According to AM05, Nb2Mo2VCr3C4 (I4mm, no. 107) (remark: doubtful: it includes the strain energy of another functional's geometry) has an energy of mixing ΔE_mix (reference states: NbMoCr2C2 and NbMoV2C2, both in space group P4mm) of -13.66 meV atom⁻¹.